Simulation summary

## yttrium orthoaluminate in No. 74
AFQMC on cohesion (with the RPA's size correction) results
cohesive energy by AFQMC: 6.90 eV per atom
share of the cohesive energy that comes from correlation: 29 %

## NaAlTe2 in No. 122
AFQMC on cohesion (with the RPA's size correction) results
cohesive energy by AFQMC: 3.19 eV per atom
share of the cohesive energy that comes from correlation: 37 %

## Be2SiO4 in Pmn21
AFQMC on cohesion (with the RPA's size correction) results
cohesive energy by AFQMC: 6.25 eV per atom
share of the cohesive energy that comes from correlation: 27 %

## tetragonal cesium azide in No. 140
AFQMC on cohesion (with the RPA's size correction) results
cohesive energy by AFQMC: 3.93 eV per atom
share of the cohesive energy that comes from correlation: 62 %

## Be4AlO4N in No. 156
AFQMC on cohesion (with the RPA's size correction) results
cohesive energy by AFQMC: 6.02 eV per atom
share of the cohesive energy that comes from correlation: 26 %

## chalcopyrite-type CuPN2
AFQMC on cohesion (with the RPA's size correction) results
cohesive energy by AFQMC: 4.49 eV per atom
share of the cohesive energy that comes from correlation: 54 %

## Zn3PoO6 in No. 146
AFQMC on cohesion (with the RPA's size correction) results
cohesive energy by AFQMC: 3.53 eV per atom
share of the cohesive energy that comes from correlation: 57 %

## KLiO2 in C2/m
AFQMC on cohesion (with the RPA's size correction) results
cohesive energy by AFQMC: 3.40 eV per atom
share of the cohesive energy that comes from correlation: 50 %

## BaZrO3 in I4/mcm
AFQMC on cohesion (with the RPA's size correction) results
cohesive energy by AFQMC: 6.88 eV per atom
share of the cohesive energy that comes from correlation: 33 %

## CuGaAlPN4 in No. 82
AFQMC on cohesion (with the RPA's size correction) results
cohesive energy by AFQMC: 4.83 eV per atom
share of the cohesive energy that comes from correlation: 47 %

## Be13C5N2 in No. 123
AFQMC on cohesion (with the RPA's size correction) results
cohesive energy by AFQMC: 5.10 eV per atom
share of the cohesive energy that comes from correlation: 26 %

## Al2ZrO5 in Pmmn
AFQMC on cohesion (with the RPA's size correction) results
cohesive energy by AFQMC: 6.77 eV per atom
share of the cohesive energy that comes from correlation: 30 %